DFT results

- Ag2Hg4Ni3F30 in P-1: HSE06 calculated Eg 3.06 eV
- ErCuO2 in P6_3/mmc: HSE06 (remark: 4f levels left out) calculated Eg 3.99 eV
- Mg2CdAs2 in Pmma: r²SCANh calculated Eg 1.43 eV
- Ca2SF2 in P-3m1: DD-r²SCANH calculated Eg 6.06 eV